DFT results

Q: What does PBE give for Mg1 Ni1 Zn1 (space group Imma, no. 74) (remark: doubtful: it includes the strain energy of another functional's geometry)?
A: The formation energy is -0.3 eV/atom.

Q: What does r²SCAN give for Ni1 Pd1 Pt2 Si4 (space group Pm, no. 6) (remark: doubtful: it includes the strain energy of another functional's geometry)?
A: The formation energy is -0.6 eV/atom.

Task: estimate the r²SCAN result for Ti3Ta3Al2C4 (space group P-3m1) (remark: doubtful: it includes the strain energy of another functional's geometry).
Answer: formation energy -0.8 eV/atom

Q: What does r²SCAN give for Pb2 S1 Te1 (space group P4/mmm, no. 123)?
A: The formation energy is -0.5 eV/atom.

Task: estimate the rVV10 result for Ag1 Zr1 (space group Pm-3m, no. 221).
Answer: formation energy 0.0 eV/atom

Q: What does rSCAN give for Hf3 O8 Ti1 (space group I-42m, no. 121) (remark: doubtful: it includes the strain energy of another functional's geometry)?
A: The formation energy is -3.7 eV/atom.

Task: estimate the PBE result for rhombohedral perovskite BiAlO3 (remark: doubtful: it includes the strain energy of another functional's geometry).
Answer: formation energy -2.0 eV/atom

Q: What does PET-OMat-S (machine-learned potential) give for Cu1 In2 (space group P-3m1, no. 164)?
A: The formation energy is 0.1 eV/atom.

Task: estimate the PBE+U result for Ni1 O4 Tl2 V1 (space group Imma, no. 74).
Answer: formation energy -1.2 eV/atom

Q: What does LDA give for Ge3 O8 Pb5 (space group Cm, no. 8) (remark: doubtful: it includes the strain energy of another functional's geometry)?
A: The formation energy is -1.2 eV/atom.

Task: estimate the MACE-MPA-0 (machine-learned potential) result for Li2 Nb1 Os1 S6 (space group R-3, no. 148).
Answer: formation energy -0.6 eV/atom

Task: estimate the PET-MAD-S 1.6 (machine-learned potential) result for Ta4GeC3 (space group P-43m).
Answer: formation energy 0.1 eV/atom

Q: What does BLYP give for Bi1 Ca2 Nb1 O6 (space group P4/mmm, no. 123)?
A: The formation energy is -2.3 eV/atom.

Task: estimate the vdW-DF result for La1 Lu1 O3 (space group I4/mcm, no. 140).
Answer: formation energy -3.6 eV/atom

Q: What does SCAN give for Al10 Mo1 W1 (space group P312, no. 149) (remark: doubtful: it includes the strain energy of another functional's geometry)?
A: The formation energy is -0.2 eV/atom.

Q: What does PBE give for C3 Ge1 Nb4 (space group P-43m, no. 215)?
A: The formation energy is 0.1 eV/atom.